{"formula": "Nb₆MoRh", "sg": "Pmmm", "xc": "LDA", "calculated bandgap [eV]": 0.0}